Q: What does DD-PBE0 on HSE06 geometries give for Zr-site Cu in monoclinic ZrO2 in P2_1/c, No. 14 (charge 0, spin 1/2, about C1 symmetry, nucleus: Zr with 7 O at 2.08 to 2.18 Å, 2.08 Å from the atom with the most spin) (remark: not checked against measurements)?
A: The quadrupole coupling eQVzz/h of ⁹¹Zr is -40.5 MHz.